Within r2SCAN on r2SCAN+rVV10 geometries, a surface Mo atom (bonded to O and 10 Mo, and to O of the adsorbate; 1.1 Å below the adsorbate-free surface's top heavy atom) beside intact adsorbed H2O2 on 0.5 ML O(3-fold hollow)/Mo(110)-(2×1) (areal coverage of 0.89 per square nanometer) (remark: at best metastable, as a reacted form is lower) is found to have an atoms-in-molecules (AIM) charge on Mo in the ground state of 0.46 e and a net Bader charge of the core-ionized molybdenum atom, core-hole charge included of 0.03 e.